Q: What does PBEsol on HSE06 bands with spin–orbit coupling give for Li2KCsTe2 (P4mm)?
A: The electron mobility at 300 K (mean over directions) is 82.73 cm²/(V s), the electron mobility at 300 K (in the basal plane) is 86.51 cm²/(V s) and the electron mobility at 300 K (along c) is 75.18 cm²/(V s).

Q: What does PBEsol on HSE06 bands with spin–orbit coupling give for SnZrO4 (Cmmm)?
A: The electron mobility at 300 K (mean over directions) is 177.6 cm²/(V s).

Q: What does PBEsol on HSE06 bands with spin–orbit coupling give for zinc oxide (R3m) ([0001] axis strained uniaxially by +3%)?
A: The electron mobility at 300 K (mean over directions) is 372.7 cm²/(V s) and the electron mobility at 300 K (along the stress) is 395.1 cm²/(V s).
In the lab, unstrained ZnO (wurtzite, P63mc) shows an electron mobility of 200 cm²/(V s) (bulk).

Task: estimate the PBEsol on HSE06 bands with spin–orbit coupling result for zinc-blende ZnSe (F-43m) (+1.8% shear strain between [110] and [001]).
Answer: electron mobility at 300 K (mean over directions) 741.8 cm²/(V s) and hole mobility at 300 K (mean over directions) 79.94 cm²/(V s)
When ZnSe (F-43m) is measured, the electron mobility is 530 cm²/(V s) (300 K, undoped) and the hole mobility is 28 cm²/(V s) (300 K, undoped).

Q: What does PBEsol on HSE06 bands with spin–orbit coupling give for Ga2TeS (R3m) (at 4 GPa)?
A: The electron mobility at 300 K (mean over directions) is 932.4 cm²/(V s), the electron mobility at 300 K (in the basal plane) is 749.0 cm²/(V s), the electron mobility at 300 K (along c) is 1299 cm²/(V s), the hole mobility at 300 K (mean over directions) is 164.6 cm²/(V s), the hole mobility at 300 K (in the basal plane) is 194.8 cm²/(V s) and the hole mobility at 300 K (along c) is 104.0 cm²/(V s).

Q: What does PBEsol on HSE06 bands with spin–orbit coupling give for Al2PSb (P-4m2) (+1% biaxial strain in the (110) plane)?
A: The electron mobility at 300 K (mean over directions) is 713.5 cm²/(V s), the electron mobility at 300 K (in the strained plane, on average) is 773.6 cm²/(V s), the electron mobility at 300 K (normal to the strained plane) is 593.3 cm²/(V s), the hole mobility at 300 K (mean over directions) is 717.3 cm²/(V s) and the hole mobility at 300 K (normal to the strained plane) is 897.0 cm²/(V s).

Task: estimate the PBEsol on HSE06 bands with spin–orbit coupling result for GeSi7 (P-4m2) (-3% uniaxial strain along [001]).
Answer: electron mobility at 300 K (mean over directions) 1580 cm²/(V s), electron mobility at 300 K (along the stress) 247.1 cm²/(V s), electron mobility at 300 K (across the stress, on average) 2246 cm²/(V s), hole mobility at 300 K (mean over directions) 6588 cm²/(V s), hole mobility at 300 K (along the stress) 7456 cm²/(V s) and hole mobility at 300 K (across the stress, on average) 6155 cm²/(V s)

Q: What does PBEsol on HSE06 bands with spin–orbit coupling give for wurtzite boron phosphide (+1.5% (10-10) biaxial strain) (remark: doubtful)?
A: The electron mobility at 300 K (mean over directions) is 1636 cm²/(V s), the electron mobility at 300 K (in the strained plane, on average) is 1890 cm²/(V s), the electron mobility at 300 K (normal to the strained plane) is 1129 cm²/(V s), the hole mobility at 300 K (mean over directions) is 3736 cm²/(V s), the hole mobility at 300 K (in the strained plane, on average) is 2518 cm²/(V s) and the hole mobility at 300 K (normal to the strained plane) is 6173 cm²/(V s).
As measured, unstrained BP (F-43m) has an electron mobility of 40 cm²/(V s) (300 K) and a hole mobility of 70 cm²/(V s) (300 K).

Q: What does PBEsol on HSE06 bands with spin–orbit coupling give for GaAl2PAs2 (P3m1) (-1.2% biaxial strain in the (0001) plane)?
A: The electron mobility at 300 K (mean over directions) is 385.7 cm²/(V s), the electron mobility at 300 K (in the strained plane, on average) is 358.8 cm²/(V s), the electron mobility at 300 K (normal to the strained plane) is 439.4 cm²/(V s), the hole mobility at 300 K (mean over directions) is 391.1 cm²/(V s), the hole mobility at 300 K (in the strained plane, on average) is 550.3 cm²/(V s) and the hole mobility at 300 K (normal to the strained plane) is 72.74 cm²/(V s).

Task: estimate the PBEsol on HSE06 bands with spin–orbit coupling result for zinc silicon nitride (I-42d) (at 5 GPa).
Answer: electron mobility at 300 K (mean over directions) 421.7 cm²/(V s), electron mobility at 300 K (in the basal plane) 473.7 cm²/(V s), electron mobility at 300 K (along c) 317.8 cm²/(V s), hole mobility at 300 K (mean over directions) 48.56 cm²/(V s), hole mobility at 300 K (in the basal plane) 49.82 cm²/(V s) and hole mobility at 300 K (along c) 46.03 cm²/(V s)

Q: What does PBEsol on HSE06 bands with spin–orbit coupling give for ScGa2AlN4 (P-4m2)?
A: The electron mobility at 300 K (mean over directions) is 732.2 cm²/(V s), the electron mobility at 300 K (in the basal plane) is 810.2 cm²/(V s), the electron mobility at 300 K (along c) is 576.2 cm²/(V s), the electron mobility at 300 K (in the strained plane, on average) is 693.2 cm²/(V s), the electron mobility at 300 K (normal to the strained plane) is 810.2 cm²/(V s) and the hole mobility at 300 K (mean over directions) is 82.83 cm²/(V s).

Task: estimate the PBEsol on HSE06 bands with spin–orbit coupling result for Ca2SrAs2 (P-3m1).
Answer: electron mobility at 300 K (mean over directions) 29.34 cm²/(V s), electron mobility at 300 K (in the basal plane) 32.50 cm²/(V s), electron mobility at 300 K (along c) 23.00 cm²/(V s), hole mobility at 300 K (mean over directions) 19.43 cm²/(V s), hole mobility at 300 K (in the basal plane) 9.218 cm²/(V s) and hole mobility at 300 K (along c) 39.84 cm²/(V s)